crystal & space group & case & method & volume [A^3/atom] \\
\hline
HgCd2MgSe4 & I-42m & -1.2% (001) biaxial strain & r²SCAN & 28.1 \\
Ge7C & Pmm2 & - & GFN1-xTB (tight binding) & 21.1 \\